Computed values

With r2SCAN meta-GGA, we obtain for monoclinic Zn9C8H12Cl18 (No. 5) a bulk modulus of 13 GPa.

With r2SCAN meta-GGA, we obtain for cubic indium gallium oxide In3Ga5O12 (No. 230) a bulk modulus of 169 GPa.